{"formula": "(Sr, Hf) co-substituted perovskite CaTiO₃ (6 Sr on Ca sites and 6 Hf on Ti sites per 8 formula units)", "case": "one quasi-random cell, stress-free, space group P1", "xc": "r2SCAN+rVV10", "remark": "not checked against measurements", "mean bond length of Ca [Å]": 2.480, "shortest bond of Ca [Å]": 2.345, "effective coordination number of Ca": 6.2, "largest displacement of Ca from its ideal site [Å]": 0.31, "mean bond length of Sr [Å]": 2.682, "shortest bond of Sr [Å]": 2.462}